Q: What does DFT-LDA give for polar orthorhombic (Pca21) HfO2 with Be on 3.12% of the cation sites and compensating vacancies on 1.56% of the O sites ((111) film at +2% biaxial strain, one quasi-random Hf31BeO63 cell) (remark: not checked against measurements)?
A: The one third of the trace of the static dielectric tensor at fixed strain is 23.1, the clamped out-of-plane dielectric constant of the film (static) is 22.9, the average high-frequency dielectric constant ε∞ is 5.04, the static dielectric tensor component ε11 at fixed strain, with 1 along the long axis a is 19.8, the ε22^S (static) is 25.0 and the static dielectric constant parallel to the polarization axis c at constant strain is 24.4.

Task: estimate the DFT (r2SCAN) result for Ce-alloyed polar Pca2₁ ZrO2 with Ce on 18.8% of cation sites (fully relaxed, single Zr26Ce6O64 SQS).
Answer: one third of the trace of the static dielectric tensor at fixed strain 31.5, static dielectric tensor component ε11 at fixed strain, with 1 along the long axis a 24.7, ε22^S (static) 31.4 and static dielectric constant parallel to the polarization axis c at constant strain 38.4